Simulation summary

At the r²SCAN level, Zn2Hg2MgSe5 (#44) shows a directionally averaged hole effective mass (harmonic mean) of 0.245 m_e.
According to PBEsol, AlInMgSe3S (#1) has a one-third of the trace of the high-frequency dielectric tensor of 5.934 and a long-wavelength index of refraction (isotropic average) of 2.436.
At the r²SCAN level, NaLi2BiI6 (R3) (+3% biaxial strain in the (0001) plane, other dimensions held) shows a lowest q = 0 optical phonon frequency ν_opt (minus sign if imaginary) of 29.32 1/cm, a one-third of the trace of the high-frequency dielectric tensor of 4.343, a long-wavelength index of refraction (isotropic average) of 2.084 and a ne − no of -0.025.
At the HSE06 level, NbSrSbO6 (#8) shows a calculated electronic band gap of 4.67 eV.
According to SevenNet-0 (machine-learned potential), AcRbS2 (#194) has a lowest q = 0 optical phonon frequency ν_opt (minus sign if imaginary) of 24.41 1/cm.
At the HSE06 level, NdTeF (#67) shows a net magnetization of 0.00 Bohr magnetons per atom.
At the r2SCAN+SOC level, GaZn2HgBa (#44) (external pressure of 2 GPa) shows an average volume per atom of 22.5 Å³/atom.
According to LDA, CsLiTe (P-6m2) has a calculated direct gap Eg,dir of 2.015 eV.
According to PBEsol+DMFT, Pd2SrSiP (#107) has a largest long-lived d-shell local moment in the paramagnetic state of 0.019 Bohr magnetons, a maximum instantaneous local moment of a d shell of 0.699 Bohr magnetons and a QP mass enhancement of 1.015.
According to PET-MAD-S 1.6 (machine-learned potential), Cs5HBr4 (#87) has a VRH shear modulus G of 5.44 GPa, a Young's modulus (Voigt–Reuss–Hill average) of 13.99 GPa, an elastic constant C11 of 24.12 GPa, an elastic constant C12 of 6.01 GPa, an elastic constant C13 of 2.48 GPa and an elastic constant C33 of 28.34 GPa.
According to PBEsol, ZnMgSe2 (#122) has a density of 4.245 g/cm3, a mean nearest-neighbour distance of 2.477 Å, a lattice parameter a of 5.805 Å, a lattice constant c of 11.50 Å and a mean distance between the magnesium site and the 4 closest atoms of 2.567 Å.
At the HSE06 level, Al2CuNiRu (#107) (+2.4% [110] uniaxial strain, lateral dimensions fixed) shows a mean density of states in a window of roughly ±0.2 eV centred on EF of 0.282 states/eV per atom.
At the mBEEF level, OsHBr6 (C2/m) (remark: doubtful: it includes the strain energy of another functional's geometry) shows a heat of formation of -0.18 eV/atom.
According to r²SCAN, LiCuIn2Te4 (I-42m) has an average volume per atom of 31.6 Å³/atom.
According to GFN1-xTB (tight binding), HgPb4Se3Te2 (#160) has an elastic constant C44 of 80.39 GPa, a Poisson's ratio νH in the Hill approximation of 0.303, a polycrystalline longitudinal sound velocity of 3.892 km/s, an aggregate shear-wave velocity VS of 2.068 km/s and a Debye temperature from elastic wave velocities of 229.4 K.
According to MS2, ZrSc3As2 (#115) has a mean density of states in a window of roughly ±0.2 eV centred on EF of 0.757 states/eV per atom.
At the PBEsol level, Ti2SiSb3 (#115) shows a heat of formation of -0.45 eV/atom.
According to DD-r2SCANH, AlGaSeS (#156) has a calculated direct gap Eg,dir of 3.151 eV.
At the HSE06 level, HfZnO3 (#161) shows a heat of formation of -2.73 eV/atom.
At the rVV10 level, V2MoTe6 (C2/m) shows a mean density of states in a window of roughly ±0.4 eV centred on EF of 0.577 states/eV per atom.
At the vdW-DF2 level, ZrSrN2 (#166) (biaxial ε∥ = +3.6%, (0001) plane) shows a strain energy per atom of 38.72 meV atom⁻¹ and a mean in-plane stress (negative in compression) of 10.40 GPa.
According to r2SCAN-L, Li2CsTeBr (#107) has a CBM effective mass of 0.40 m_e.
According to PBEsol, In3P2Sb (#119) has an average volume per atom of 28.3 Å³/atom.
At the r²SCAN level, AlZr3C2 MAX phase (#194) shows an average volume per atom of 16.0 Å³/atom.